Q: What does r2SCAN meta-GGA give for tetragonal Pd4IrMg5 (P4/mmm)?
A: The electronic density of states N(E_F) with SO coupling is 0.28 per eV per atom.

Task: estimate the r2SCAN meta-GGA result for TaRh2Cu (P4/mmm).
Answer: electronic density of states N(E_F) with SO coupling 0.14 per eV per atom and E_coh (SOC) 5.98 eV per atom

Q: What does r2SCAN meta-GGA give for rhombohedral Zn6CuPt (R-3m)?
A: The electronic density of states N(E_F) with SO coupling is 0.22 per eV per atom and the E_coh (SOC) is 2.42 eV per atom.

Task: estimate the r2SCAN meta-GGA result for orthorhombic Ag2IrCa3 (Cmmm).
Answer: electronic density of states N(E_F) with SO coupling 0.37 per eV per atom

Q: What does r2SCAN meta-GGA give for monoclinic Ga2Pt2Pd (C2/m)?
A: The electronic density of states N(E_F) with SO coupling is 0.26 per eV per atom.

Task: estimate the r²SCAN+rVV10 result for tetragonal Bi2InAc (P4/mmm).
Answer: electronic density of states N(E_F) with SO coupling 0.47 per eV per atom

Task: estimate the r2SCAN meta-GGA result for orthorhombic Zn2NiAc (Cmcm).
Answer: electronic density of states N(E_F) with SO coupling 0.46 per eV per atom

Q: What does r2SCAN meta-GGA give for B2 MgAu (Pm-3m)?
A: The electronic density of states N(E_F) with SO coupling is 0.27 per eV per atom.

Q: What does r²SCAN+rVV10 give for hexagonal Bi2NiLa6 (P-62m)?
A: The electronic density of states N(E_F) with SO coupling is 0.80 per eV per atom.

Q: What does r²SCAN+rVV10 give for orthorhombic Y3Te4 (Pbam)?
A: The electronic density of states N(E_F) with SO coupling is 0.26 per eV per atom.

Task: estimate the r2SCAN meta-GGA result for monoclinic Sn2Pd3Te2 (P21/c).
Answer: electronic density of states N(E_F) with SO coupling 0.36 per eV per atom

Q: What does r2SCAN meta-GGA give for La3NiIr2Zn3 (P-62m)?
A: The electronic density of states N(E_F) with SO coupling is 0.60 per eV per atom and the E_coh (SOC) is 4.26 eV per atom.

Q: What does r²SCAN+rVV10 give for BiTiS2 (P3m1)?
A: The electronic density of states N(E_F) with SO coupling is 0.57 per eV per atom.

Task: estimate the r²SCAN+rVV10 result for Er4I5 (C2/m) (remark: 4f levels left out).
Answer: electronic density of states N(E_F) with SO coupling 0.29 per eV per atom

Task: estimate the r2SCAN meta-GGA result for rhombohedral InZnPtBa (R3m).
Answer: electronic density of states N(E_F) with SO coupling 0.42 per eV per atom

Task: estimate the r2SCAN meta-GGA result for tetragonal Sn2Cu6Ca (P4/mmm).
Answer: electronic density of states N(E_F) with SO coupling 0.33 per eV per atom

Task: estimate the r2SCAN meta-GGA result for tetragonal BiPd7As2 (I4/mmm).
Answer: electronic density of states N(E_F) with SO coupling 0.53 per eV per atom

Q: What does r2SCAN meta-GGA give for monoclinic V2TaN (C2/m)?
A: The electronic density of states N(E_F) with SO coupling is 0.51 per eV per atom and the E_coh (SOC) is 6.23 eV per atom.

Task: estimate the r2SCAN meta-GGA result for HfSn (P213).
Answer: electronic density of states N(E_F) with SO coupling 0.85 per eV per atom

Q: What does r2SCAN meta-GGA give for Sr3Cu4Sn4 (I-43m)?
A: The electronic density of states N(E_F) with SO coupling is 0.43 per eV per atom.

Task: estimate the r2SCAN meta-GGA result for trigonal Mo4W3Ta2 (P-3m1).
Answer: electronic density of states N(E_F) with SO coupling 0.40 per eV per atom

Task: estimate the r²SCAN+rVV10 result for monoclinic Bi3Se4 (C2/m).
Answer: electronic density of states N(E_F) with SO coupling 0.42 per eV per atom

Task: estimate the r2SCAN meta-GGA result for monoclinic Au2La8C (C2/m).
Answer: electronic density of states N(E_F) with SO coupling 0.91 per eV per atom

Task: estimate the r2SCAN meta-GGA result for tetragonal PtRh2Ti3 (P4/mmm).
Answer: electronic density of states N(E_F) with SO coupling 0.90 per eV per atom and E_coh (SOC) 5.77 eV per atom